First-principles data

1. Ir₃Cu (P4/mmm, no. 123): PBEsol+DMFT maximum PM-phase persistent d-shell moment 0.011 Bohr magnetons, largest unscreened (instantaneous) d-shell local moment 0.402 Bohr magnetons
2. CrPdAs (P-62m), (10-10) surface, 16.8 Å film: PBEsol+DMFT maximum PM-phase persistent d-shell moment 4.285 Bohr magnetons, largest unscreened (instantaneous) d-shell local moment 4.380 Bohr magnetons
3. Cu₂Cr₃SbSe₈ (R3̄m, no. 166): PBEsol+DMFT maximum PM-phase persistent d-shell moment 3.224 Bohr magnetons, largest unscreened (instantaneous) d-shell local moment 3.448 Bohr magnetons
4. RhCo3 (Pm-3m): PBEsol+DMFT maximum PM-phase persistent d-shell moment 0.731 Bohr magnetons, largest unscreened (instantaneous) d-shell local moment 1.639 Bohr magnetons
5. LaCoSb₂(100) (P4/nmm, no. 129), t_film = 8.7 Å: PBEsol+DMFT maximum PM-phase persistent d-shell moment 0.579 Bohr magnetons, largest unscreened (instantaneous) d-shell local moment 1.473 Bohr magnetons, quasiparticle mass enhancement 1.730
6. CaFeIrP₂(100) (I4̄m2, no. 119), t_film = 7.8 Å: PBEsol+DMFT (remark: doubtful: the cells may differ in a second way, such as a distortion that only some of them made, so their differences needn't come from the stated change) maximum PM-phase persistent d-shell moment 0.754 Bohr magnetons, largest unscreened (instantaneous) d-shell local moment 1.785 Bohr magnetons, quasiparticle mass enhancement 1.496
7. LaMn₂BSi₂ (P4/mmm, no. 123), point defect Si_Mn⁰, 24-site supercell: PBEsol+DMFT maximum PM-phase persistent d-shell moment 1.153 Bohr magnetons, largest unscreened (instantaneous) d-shell local moment 2.158 Bohr magnetons
8. Ba₂CaFeO₆ (Fm3̄m, no. 225), point defect V_Ba⁰, 30-site supercell: PBEsol+DMFT maximum PM-phase persistent d-shell moment 2.696 Bohr magnetons, largest unscreened (instantaneous) d-shell local moment 2.994 Bohr magnetons
9. W₃VS₇Te (P1, no. 1): PBEsol+DMFT maximum PM-phase persistent d-shell moment 0.274 Bohr magnetons, largest unscreened (instantaneous) d-shell local moment 1.807 Bohr magnetons
10. Fe2PtNi (I4/mmm): PBEsol+DMFT maximum PM-phase persistent d-shell moment 2.462 Bohr magnetons, largest unscreened (instantaneous) d-shell local moment 2.732 Bohr magnetons
11. Zr₂Co₃Ni₃ (Pmmm, no. 47): PBEsol+DMFT maximum PM-phase persistent d-shell moment 0.474 Bohr magnetons, largest unscreened (instantaneous) d-shell local moment 1.464 Bohr magnetons, quasiparticle mass enhancement 1.694
12. YMnAlS₄ (Imma, no. 74), point defect Ge_Al, 1 in every 4 substituted: PBEsol+DMFT (remark: not the ground state) maximum PM-phase persistent d-shell moment 4.763 Bohr magnetons, largest unscreened (instantaneous) d-shell local moment 4.788 Bohr magnetons
13. FePt₄(110) (I4/m, no. 87), t_film = 8.7 Å: PBEsol+DMFT maximum PM-phase persistent d-shell moment 2.915 Bohr magnetons, largest unscreened (instantaneous) d-shell local moment 3.058 Bohr magnetons
14. Rh2O3(II)-type iron(III) oxide(100), t_film = 3.4 Å: PBEsol+DMFT maximum PM-phase persistent d-shell moment 4.674 Bohr magnetons, largest unscreened (instantaneous) d-shell local moment 4.704 Bohr magnetons
15. Zr₆RuTe₂ (P31m, no. 157): PBEsol+DMFT maximum PM-phase persistent d-shell moment 0.000 Bohr magnetons, largest unscreened (instantaneous) d-shell local moment 1.517 Bohr magnetons
16. TiSnSe₄ (P2/c, no. 13): PBEsol+DMFT maximum PM-phase persistent d-shell moment 0.000 Bohr magnetons, largest unscreened (instantaneous) d-shell local moment 1.449 Bohr magnetons
17. PdIn (Pm-3m), Ti substituting for In, 12.5% Ti: PBEsol+DMFT maximum PM-phase persistent d-shell moment 0.484 Bohr magnetons, largest unscreened (instantaneous) d-shell local moment 1.674 Bohr magnetons
18. ScFeC2 (P4/nmm), (100) surface, 5.0 Å film: PBEsol+DMFT maximum PM-phase persistent d-shell moment 2.274 Bohr magnetons, largest unscreened (instantaneous) d-shell local moment 2.583 Bohr magnetons
19. Fe4CoGa2 (R-3m), (0001) surface, 5.8 Å film: PBEsol+DMFT maximum PM-phase persistent d-shell moment 2.431 Bohr magnetons, largest unscreened (instantaneous) d-shell local moment 2.647 Bohr magnetons
20. CrZrTaC₃ (Imm2, no. 44), point defect Cl_C (site 3 of 3), 1 in every 15 substituted: PBEsol+DMFT maximum PM-phase persistent d-shell moment 1.954 Bohr magnetons, largest unscreened (instantaneous) d-shell local moment 2.569 Bohr magnetons
21. PdNi₇ (R3̄m, no. 166): PBEsol+DMFT maximum PM-phase persistent d-shell moment 0.417 Bohr magnetons, largest unscreened (instantaneous) d-shell local moment 1.044 Bohr magnetons
22. GdPd₄In (F4̄3m, no. 216): PBEsol+DMFT maximum PM-phase persistent d-shell moment 0.009 Bohr magnetons, largest unscreened (instantaneous) d-shell local moment 0.713 Bohr magnetons, quasiparticle mass enhancement 1.029
23. ZnTiNb2O8 (P2), neutral O vacancy (site 2 of 4), 24-atom cell: PBEsol+DMFT maximum PM-phase persistent d-shell moment 0.899 Bohr magnetons, largest unscreened (instantaneous) d-shell local moment 1.482 Bohr magnetons
24. Nb2CrPt9 (P4/mmm): PBEsol+DMFT maximum PM-phase persistent d-shell moment 4.220 Bohr magnetons, largest unscreened (instantaneous) d-shell local moment 4.322 Bohr magnetons